formula & symmetry & system & theory & result \\
\hline
Zn$_{3}$TeN$_{4}$ & I$\bar{4}$2m, no. 121 & - & HLE17 & hole effective mass m$_{h}$* harmonically averaged over directions 0.371 m_0 \\
AlGaO$_{3}$ & Cmc2$_{1}$, no. 36 & - & r2SCAN+D3(BJ) & maximum zone-centre vibrational frequency of the computational cell 808.2 cm^-1 \\
OsGa$_{3}$ & P4$_{2}$/mnm, no. 136 & external pressure of 3 GPa & r2SCAN & average volume per atom 17.5 A^3/atom \\
Bi$_{4}$S$_{4}$ICl$_{3}$ & P3m1, no. 156 & - & r2SCAN+D3(BJ) & formation enthalpy -0.76 eV per atom \\